First-principles data

AlHfZrNbO8 (space group I-4) | PBEsol (remark: doubtful: the cell and its end members may not have kept one structure) | energy of mixing ΔE_mix (reference states: AlZr2NbO8 and AlHf2NbO8, both in space group I-4) 0.211 meV atom⁻¹